NpNa5O6 in C2/m, under biaxial strain of +2.25% in the (100) plane | DFT-PBEsol | hole effective mass (harmonic mean over directions): 3.222 m_e | E_strained − E_unstrained: 4.678 meV atom⁻¹ | mean in-plane stress (negative in compression): 2.480 GPa
chalcopyrite CdSiAs2, under biaxial strain of -1.5% in the (100) plane | DFT-PBEsol | hole effective mass (harmonic mean over directions): 0.112 m_e | E_strained − E_unstrained: 3.361 meV atom⁻¹ | mean in-plane stress (negative in compression): -1.459 GPa
Al5GaInN7 in R3m | mTASK | hole effective mass (harmonic mean over directions): 0.746 m_e
AgScLu2O6 in P-1 | DFT-r2SCAN (remark: doubtful) | hole effective mass (harmonic mean over directions): 1.458 m_e
Mo2InCsO8 in P-3m1, ε_[11-20] = -2.4%, uniaxial | DFT-r2SCAN (remark: doubtful) | hole effective mass (harmonic mean over directions): 3.256 m_e
Cd2UO5 in C2/c, under biaxial strain of +3% in the (001) plane | TASK | hole effective mass (harmonic mean over directions): 2.036 m_e
C6H14N8NiO2 in P2_1/c, under 4 GPa | r2SCAN+rVV10 (remark: doubtful) | hole effective mass (harmonic mean over directions): 3.720 m_e
HgB2GeO6 in R-3 | DFT-r2SCAN | hole effective mass (harmonic mean over directions): 1.705 m_e
GaAl5P4As2 in Cm, +2% biaxial strain in the (001) plane, other dimensions held | DFT-r2SCAN | hole effective mass (harmonic mean over directions): 0.358 m_e | E_strained − E_unstrained: 10.16 meV atom⁻¹ | mean in-plane stress (negative in compression): 3.713 GPa
Li2MgI4 in Cmmm | DFT-PBEsol (remark: doubtful: two programs disagree under PBEsol) | hole effective mass (harmonic mean over directions): 0.644 m_e
HgAgSI in Pmma, +2.4% biaxial (001) strain at constant perpendicular cell length | SCAN (remark: doubtful) | hole effective mass (harmonic mean over directions): 1.498 m_e
GaCd2AgS4 in Pmn2_1, under biaxial strain of -4.5% in the (001) plane | TASK | hole effective mass (harmonic mean over directions): 0.656 m_e
Ag2MgBaAs2O8 in P-3 | DFT-r2SCAN (remark: doubtful) | hole effective mass (harmonic mean over directions): 1.903 m_e
brownmillerite In2Ba2O5, ε_[010] = +1%, uniaxial | r2SCAN+D3(BJ) (remark: doubtful) | hole effective mass (harmonic mean over directions): 0.739 m_e
VS2H in R3m | r2SCAN+D3(BJ) | hole effective mass (harmonic mean over directions): 2.375 m_e | Voigt–Reuss–Hill shear modulus: 37.46 GPa | E_Hill: 93.13 GPa | stiffness matrix element C11: 232.7 GPa | stiffness matrix element C12: 73.59 GPa
TiMnCu2S4 in Fmm2 | DFT-PBEsol | hole effective mass (harmonic mean over directions): 0.851 m_e | Voigt–Reuss–Hill shear modulus: 17.09 GPa | E_Hill: 48.01 GPa | maximum zone-centre vibrational frequency of the computational cell: 417.4 cm⁻¹ | largest single-site spin moment (m_max): 3.890 Bohr magnetons | Hill-averaged Poisson ratio: 0.404
ordered CdS0.25Se0.75 in Pmm2 | WC+SOC | hole effective mass (harmonic mean over directions): 0.128 m_e
C30H18 in C2/c, under 6 GPa | rVV10 | hole effective mass (harmonic mean over directions): 1.005 m_e
TiMgF6 in Fm-3m | DFT-PBEsol (remark: doubtful) | hole effective mass (harmonic mean over directions): 3.067 m_e
CsKCuBrCl6 in P4/nmm | DFT-PBEsol | hole effective mass (harmonic mean over directions): 0.410 m_e | energy relative to the ordered I-4m2 structure: -1.820 meV atom⁻¹
rhombohedral NbKO3, under biaxial strain of -4.5% in the (11-20) plane | DFT-r2SCAN (remark: doubtful) | hole effective mass (harmonic mean over directions): 1.444 m_e
AlInSrS4 in P4/nbm, lattice fixed to that of SrGaAlS4 | DFT-PBEsol | hole effective mass (harmonic mean over directions): 1.037 m_e
ZnHgMgTe3 in Imm2 | DFT-PBEsol | hole effective mass (harmonic mean over directions): 0.168 m_e
CS2 in Pbcn | r2SCAN+D3(BJ) | hole effective mass (harmonic mean over directions): 1.210 m_e